DFT results

## α-cristobalite SiO₂(101) slab bearing 4.9 single silanols (≡Si-OH) per square nanometer of surface, band of the antisymmetric C-H stretch of CH3 bonded to Si (6 modes per cell) at the reacting site before the step O-SiMe3* + BCl3 → O-BCl2* + SiMe3Cl (earlier: SiMe3(NMe2) binds at O-H and loses NMe2 as HNMe2), cell covering 1.6 square nanometres
rev-vdW-DF2 results
mean length of the stretching bonds: 1.103 Å